Computed values

Formula	Space group	Theory	Remark	Alloy formation enthalpy from the P4/mcc parent compounds TaTe4 and NbTe4 [meV/atom]
ordered Ta0.5Nb0.5Te4	P422	r2SCAN	doubtful: the cell and its end members may not have kept one structure	-0.864